Computed values

compound	space group	system	theory	remark	result
AuKRbSb	P21/m	neutral antisite gold on the potassium sublattice (Au(K)), 32-atom supercell, elemental reference states	MACE-MPA-0 (machine-learned potential)	-	energy of formation 0.76 eV
Bi4Se4ICl3	Pm	-	MACE-MPA-0 (machine-learned potential)	-	volume per atom 32.9 Å³ per atom
Sn6AuCo	R-3	silver substituting for gold (Ag(Au)), 1/4 substitution	r2SCAN+SOC	doubtful: it includes the strain energy of another functional's geometry	ΔE_sub 0.63 eV
Ag4Pd5	I4/mmm	(100) surface plane, 8.4 Å slab	PBEsol	-	work function 4.71 eV
Sn7Ru2La3	P2/m	lead substituting for tin (Pb(Sn)) (site 3 of 4), 1/14 substitution	PBEsol	-	DOS within ~0.4 eV of E_F 0.635 states/eV per atom
Zn5S2SeTe2	R3m	(11-20) surface, 8.1 Å film	r2SCAN	-	electron affinity (EA) 3.31 eV
cotunnite HfO2	Pnma	Mg substituting for Hf, 1 in 8	OFR2	doubtful: it includes the strain energy of another functional's geometry	ΔE_sub 7.26 eV
CoI3	R-3	sheet, 1 layer	PBEsol+DMFT	-	maximum PM-phase persistent d-shell moment 0.000 Bohr magnetons; maximum short-time (τ = 0) d-shell moment 1.285 Bohr magnetons
Ta4VHfSi4	P4/m	-	MACE-MPA-0 (machine-learned potential)	-	polycrystalline shear wave velocity 3.236 km s⁻¹; Debye temperature Θ_D from the average sound velocity 429.7 K
AlIn5As2Sb4	Pmm2	neutral indium vacancy (V(In)) (site 5 of 5), 24-atom supercell, elemental reference states	PBEsol	doubtful	energy of formation 0.21 eV
UBN	Cmcm	(100) surface, 7.1 Å film	r2SCAN+SOC	-	work function 3.36 eV
Cr2Mo2CN3	P3m1	-	r2SCAN	-	DOS within ~0.4 eV of E_F 0.454 states/eV per atom
SnGaAg6	P4/mmm	lead substituting for silver (Pb(Ag)) (next to 8 Ag and 4 Ga), 1/24 substitution	r2SCAN	doubtful	DOS within ~0.4 eV of E_F 0.293 states/eV per atom
NbRh2Pd	P4/mmm	Au substituting for Pd, 1 in 8	r2SCAN	-	DOS within ~0.4 eV of E_F 0.614 states/eV per atom
In2SeS	-	2D form	r2SCAN	-	average distance from each atom to its closest neighbor 2.561 Å; thickness excluding van der Waals radii 5.419 Å; cell length a 3.958 Å; b-axis length 6.848 Å; mean Se–neighbor distance (3 nearest neighbors) 2.642 Å; mean S–neighbor distance (3 nearest neighbors) 2.537 Å
ZnCd5Mg2S8	Cm	neutral hydrogen interstitial defect (H(i)), 32-atom supercell, elemental reference states	WC	doubtful: it includes the strain energy of another functional's geometry	energy of formation 1.92 eV
RuNbTa2	Fm-3m	(110) surface plane, 13.5 Å slab	HSE06	doubtful: it includes the strain energy of another functional's geometry	surface energy γ 2.73 J m⁻²
Au2PdLa3Mg3	P-62m	(10-10) surface plane, 6.7 Å slab	PBEsol	-	DOS within ~0.2 eV of E_F 0.890 states/eV per atom
ScGaN2	P3m1	Sn substituting for Ga, 1 in 9	r2SCAN	-	cell length a 3.414 Å; cell length c 5.252 Å; average distance from the dopant site to its 4 nearest neighbors 2.148 Å; relative change in volume per atom 2.189 %
WTe2	Pmn21	sheet, 1 layer	HSE06	doubtful: it includes the strain energy of another functional's geometry	formation enthalpy -0.16 eV/atom
CuPt2Hf	I4/mmm	(100) surface plane, 5.9 Å slab	r2SCAN	-	average distance from each atom to its closest neighbor 2.732 Å; extent of the slab's atomic coordinates along the surface normal 4.079 Å; shortest interatomic contact 2.677 Å
PtAu3Ag4	P-1	-	r2SCAN	-	cell length a 2.889 Å; b-axis length 4.953 Å; cell length c 9.937 Å
LaCaSe2	I41/amd	-	r2SCAN	-	DOS within ~0.2 eV of E_F 0.402 states/eV per atom
Zn3Cd2Mg3O8	Pm	lithium substituting for zinc (Li(Zn)) (site 3 of 3), 1/6 substitution	HSE06	doubtful: it includes the strain energy of another functional's geometry	ΔE_sub 2.16 eV